Q: What does r²SCAN give for the V_Al⁰ defect (next to 8 Al and 4 Cu) in tetragonal IrCuAl₆ [#123] (32-atom simulation cell, with respect to the elemental phases)?
A: The defect formation enthalpy ΔH_f is 0.78 eV.

Q: What does SevenNet-0 (machine-learned potential) give for the Hᵢ⁰ defect in rhombohedral Sb₄Se₃ [#166] (28-atom simulation cell, Se-rich chemical potentials) (remark: doubtful: it includes the strain energy of another functional's geometry)?
A: The defect formation enthalpy ΔH_f is 0.86 eV.

Q: What does r²SCAN give for a neutral Na interstitial in NaSrLaBr6 [P3] (27-atom cell, from the pure elements)?
A: The defect formation enthalpy ΔH_f is 0.43 eV.

Q: What does GGA-PBEsol give for a neutral W vacancy in WInO4 [Cmmm] (24-atom cell, from the pure elements)?
A: The defect formation enthalpy ΔH_f is 6.32 eV.

Q: What does GGA-PBEsol give for the Te_Se⁰ defect (site 4 of 5) in monoclinic Zn₆Se₅Te [#8] (36-atom simulation cell, with respect to the elemental phases)?
A: The defect formation enthalpy ΔH_f is 0.59 eV.

Task: estimate the PET-OMAD-S (machine-learned potential) result for the V_Ga⁰ defect (8-fold site) in tetragonal Sc₅PdGa₄ [#123] (40-atom simulation cell, with respect to the elemental phases).
Answer: defect formation enthalpy ΔH_f 1.47 eV

Q: What does PET-OMat-S (machine-learned potential) give for the N_As⁰ defect (site 2 of 2) in trigonal GaAl₂N₂As [#156] (48-atom simulation cell, with respect to the elemental phases)?
A: The defect formation enthalpy ΔH_f is -1.52 eV.

Task: estimate the MS-B86bl result for the Oᵢ⁰ defect in monoclinic PZO [#14] (40-atom simulation cell, with respect to the elemental phases) (remark: doubtful: it includes the strain energy of another functional's geometry).
Answer: defect formation enthalpy ΔH_f 1.22 eV

Task: estimate the r²SCAN result for the As_In⁰ defect (site 1 of 4) in rhombohedral In₄GaAsSb₄ [#160] (30-atom simulation cell, with respect to the elemental phases).
Answer: defect formation enthalpy ΔH_f 1.63 eV

Q: What does r2SCAN+SOC give for the V_Sn⁰ defect (7-fold site) in cubic Rh₃Sn₇ [#229] (40-atom simulation cell, Sn-rich chemical potentials) (remark: doubtful: it includes the strain energy of another functional's geometry)?
A: The defect formation enthalpy ΔH_f is 0.34 eV.

Q: What does SOGGA give for the V_Cu⁰ defect in monoclinic Sr₂Cu [#12] (36-atom simulation cell, Cu-rich chemical potentials) (remark: doubtful: it includes the strain energy of another functional's geometry)?
A: The defect formation enthalpy ΔH_f is 0.44 eV.

Task: estimate the GGA-PBEsol result for the V_Ta⁰ defect (site 1 of 3) in monoclinic HfTa₅C₅ [#12] (33-atom simulation cell, with respect to the elemental phases).
Answer: defect formation enthalpy ΔH_f 4.02 eV

Q: What does HSE give for the V_Pt⁰ defect in tetragonal CaPdPtGe₂ [#119] (25-atom simulation cell, with respect to the elemental phases) (remark: doubtful: it includes the strain energy of another functional's geometry)?
A: The defect formation enthalpy ΔH_f is 1.65 eV.

Task: estimate the r²SCAN result for the V_Hf⁰ defect in rhombohedral HfTiN₂ [#166] (28-atom simulation cell, with respect to the elemental phases).
Answer: defect formation enthalpy ΔH_f 1.73 eV

Q: What does GGA-PBEsol give for the V_Fe⁰ defect (site 3 of 4) in rhombohedral MgSc₃Fe₈ [#160] (36-atom simulation cell, with respect to the elemental phases)?
A: The defect formation enthalpy ΔH_f is 2.54 eV.

Q: What does BLYP give for the V_C⁰ defect in high-pressure hexagonal lithium carbonate (36-atom simulation cell, with respect to the elemental phases) (remark: doubtful: it includes the strain energy of another functional's geometry)?
A: The defect formation enthalpy ΔH_f is 6.01 eV.

Q: What does r²SCAN give for the V_S⁰ defect (next to 2 Hf and 1 Sn) in monoclinic SnHf₂MoS₈ [#12] (24-atom simulation cell, with respect to the elemental phases)?
A: The defect formation enthalpy ΔH_f is 2.14 eV.

Q: What does HSE give for the V_Sc⁰ defect in trigonal Sc₆O [#162] (28-atom simulation cell, Sc-rich chemical potentials) (remark: doubtful: it includes the strain energy of another functional's geometry)?
A: The defect formation enthalpy ΔH_f is 2.05 eV.

Task: estimate the PET-MAD-S 1.6 (machine-learned potential) result for a neutral Sb-on-In antisite (site 5 of 6) in In6GaSb7 [P1] (28-atom cell, from the pure elements).
Answer: defect formation enthalpy ΔH_f 1.48 eV

Q: What does PET-MAD-S 1.6 (machine-learned potential) give for the V_Zn⁰ defect (7-fold site) in monoclinic Y₂PtZn₅ [#11] (32-atom simulation cell, with respect to the elemental phases)?
A: The defect formation enthalpy ΔH_f is 1.46 eV.

Task: estimate the GGA-PBEsol result for the V_Mn⁰ defect (site 1 of 2) in orthorhombic Nb₄Mn₃Fe [#47] (32-atom simulation cell, with respect to the elemental phases).
Answer: defect formation enthalpy ΔH_f 1.51 eV

Q: What does DFT-LDA give for the Ta_Si⁰ defect in trigonal TaNb₂SiC₄ [#156] (32-atom simulation cell, with respect to the elemental phases) (remark: doubtful: it includes the strain energy of another functional's geometry)?
A: The defect formation enthalpy ΔH_f is -0.36 eV.

Task: estimate the HSE result for a neutral Rh vacancy (site 2 of 4) in Ca2ScRh7P3 [I-4m2] (26-atom cell, from the pure elements) (remark: doubtful: it includes the strain energy of another functional's geometry).
Answer: defect formation enthalpy ΔH_f 1.44 eV

Q: What does GGA-PBEsol give for the V_Sb⁰ defect (next to 3 Al and 1 Ga) in rhombohedral Ga₃AlAs₃Sb [#160] (48-atom simulation cell, with respect to the elemental phases) (remark: doubtful)?
A: The defect formation enthalpy ΔH_f is 2.00 eV.

Q: What does MACE-MPA-0 (machine-learned potential) give for the Nᵢ⁰ defect in cubic ZrPtNi₄ [#216] (24-atom simulation cell, with respect to the elemental phases) (remark: doubtful)?
A: The defect formation enthalpy ΔH_f is 0.99 eV.

Q: What does r2SCAN+SOC give for the V_Si⁰ defect (next to 5 Si, 2 Ta and 3 W) in monoclinic TaWSi₄ [#12] (36-atom simulation cell, with respect to the elemental phases) (remark: doubtful: it includes the strain energy of another functional's geometry)?
A: The defect formation enthalpy ΔH_f is 2.82 eV.

Q: What does r2SCAN+rVV10 give for the V_Co⁰ defect in hexagonal Nb₂IrCo₃ [#194] (36-atom simulation cell, with respect to the elemental phases) (remark: doubtful: the cells may be in different spin or electronic states, so their differences needn't come from the stated change)?
A: The defect formation enthalpy ΔH_f is 0.57 eV.

Q: What does r2SCAN+SOC give for a neutral Cu-on-Si antisite (4-fold site) in Ca2Pt4CuSi3 [P-4m2] (30-atom cell, from the pure elements) (remark: doubtful: it includes the strain energy of another functional's geometry)?
A: The defect formation enthalpy ΔH_f is 1.05 eV.

Task: estimate the r²SCAN result for a neutral P vacancy (site 2 of 6) in In3GaAl2P6 [Pm] (24-atom cell, from the pure elements).
Answer: defect formation enthalpy ΔH_f 3.15 eV

Q: What does GGA-PBEsol give for the V_As⁰ defect (site 1 of 2) in trigonal Ga₆SbAs₅ [#157] (36-atom simulation cell, with respect to the elemental phases) (remark: doubtful)?
A: The defect formation enthalpy ΔH_f is 2.53 eV.

Task: estimate the GGA-PBEsol result for the V_Cr⁰ defect (site 1 of 2) in orthorhombic Cr₂WMoC₄ [#25] (32-atom simulation cell, with respect to the elemental phases).
Answer: defect formation enthalpy ΔH_f 6.03 eV

Task: estimate the DFT-LDA result for a neutral Sb interstitial in Nb2AlSb3 [P-4m2] (24-atom cell, from the pure elements) (remark: doubtful: it includes the strain energy of another functional's geometry).
Answer: defect formation enthalpy ΔH_f 4.97 eV